Y3InP2N2 [P4/mmm] | SevenNet-0 (machine-learned potential) (remark: doubtful: the cell and its end members may not have kept one structure) | ΔE_mix vs. Pm-3m Y3InN4 and Pm-3m Y3InP4 291.6 meV atom⁻¹
Y3InPN3 [P4/mmm] | SCAN (remark: doubtful: it includes the strain energy of another functional's geometry) | ΔE_mix vs. Pm-3m Y3InN4 and Pm-3m Y3InP4 269.4 meV atom⁻¹